First-principles data

Calculations on a (11-20)-oriented surface of trigonal Co4CuNi (P3m1, no. 156) (3.7 Å film) with MACE-MPA-0 (machine-learned potential) yield a surface formation energy of 2.36 J/m². Calculations on a (001)-oriented surface of monoclinic Cu5Ni6Ta (P2/m, no. 10) (6.1 Å film) with r2SCAN yield a surface formation energy of 1.83 J/m². With PBEsol, we obtain for a (100)-oriented surface of monoclinic GaPtS (P2_1, no. 4) (11.0 Å film) a surface formation energy of 0.66 J/m². Calculations on a (100)-oriented surface of tetragonal HfRu2Si2 (I4/mmm, no. 139) (6.1 Å film) with PET-OMAD-S (machine-learned potential) yield a surface formation energy of 2.54 J/m². Calculations on the (10-10) surface of Na3Sr3Sb2Bi (P-62m) (21.3 Å film) with r2SCAN+D4 yield a surface formation energy of 0.71 J/m². With r2SCAN, we obtain for a (11-20)-oriented surface of trigonal AgAuCuIn (P3m1, no. 156) (7.5 Å film) a surface formation energy of 0.60 J/m². With SevenNet-0 (machine-learned potential), we obtain for a (110)-oriented surface of tetragonal Ag4Sc (I4/m, no. 87) (4.6 Å film) a surface formation energy of 1.08 J/m². Calculations on a (110)-oriented surface of tetragonal AgRuTi4 (P4/mmm, no. 123) (8.5 Å film) with HSE06 (remark: doubtful: it includes the strain energy of another functional's geometry) yield a surface formation energy of 2.20 J/m².